| formula | space group | system | theory | remark | result |
|---|---|---|---|---|---|
| P4Te3 | R-3m | - | DFT (PBEsol) | doubtful: it relaxed to a cell whose proportions differ from the given one's by over 8% | lowest zone-center optical phonon frequency (negative if imaginary) 64.74 cm^-1 |
| Zr4MoIr3 | I4/mmm | - | PET-OMat-S (machine-learned potential) | without LO-TO splitting | highest optical phonon frequency at Γ 261 cm^-1 |
| Fe5Al3 | Im-3m | -1% (001) biaxial strain | DFT (PBEsol) | - | crystal density 6.762 g cm⁻³; mean nearest-neighbor separation 2.431 angstrom; shortest Al–neighbor distance in the first coordination shell 2.431 angstrom; first-shell Al bond distance (max.) 2.431 angstrom; ε_⊥ (normal to the (001) plane) 1.027 % |
| LaScAg2Cd2P4 | P3m1 | - | PET-OMAD-S (machine-learned potential) | - | volume 20 A^3/atom |
| Pt2PdSe6 | P-31m | [11-20], [1-100] shear strain component = +2.25% | r2SCAN+D3(BJ) | - | density of states within about 0.2 eV of the Fermi energy 0.238 states/eV per atom; elastic strain energy 1.866 meV/atom; shear stress component 1.300 GPa |
| WMo3N4 | C2/m | uniaxially strained by +1% along [001] | r2SCAN meta-GGA | - | volume 10 A^3/atom |
| YCuAl4Ge2 | R-3m | - | BEEF-vdW | - | ΔE_f -0.3 eV per atom |
| Bi2RuNiO6 | P4/mmm | - | MACE-MPA-0 (machine-learned potential) | - | lowest zone-center optical phonon frequency (negative if imaginary) -292.2 cm^-1 |